Ba0.5Sr0.5TiO3/BaHf0.25Ti0.75O3 interface grown on Ba0.5Sr0.5TiO3(001) by a dielectric-dependent hybrid + spin-orbit coupling -> E_v(first layer) - E_v(second layer) 0.291 eV, computed band gap of the first layer 3.286 eV, computed band gap of the second layer 3.484 eV
Al0.25Ga0.75As0.75P0.25/ZnS0.5625Se0.1875Te0.25 interface grown on GaAs(110) by HSE06 + spin-orbit coupling -> E_v(first layer) - E_v(second layer) 0.509 eV, computed band gap of the first layer 1.772 eV, computed band gap of the second layer 2.132 eV
PbZr0.75Ge0.25O3/Ba0.5Pb0.5Hf0.5Ti0.5O3 interface grown on Ba0.5Pb0.5Hf0.5Ti0.5O3(001) by a dielectric-dependent hybrid + spin-orbit coupling -> E_v(first layer) - E_v(second layer) 0.374 eV, computed band gap of the first layer 3.122 eV, computed band gap of the second layer 3.591 eV
BaZrO3/Sr0.5Pb0.5Zr0.75Sn0.25O3 interface grown on Sr0.5Pb0.5Zr0.75Sn0.25O3(001) by a dielectric-dependent hybrid + spin-orbit coupling -> E_v(first layer) - E_v(second layer) -1.091 eV, computed band gap of the first layer 5.285 eV, computed band gap of the second layer 4.372 eV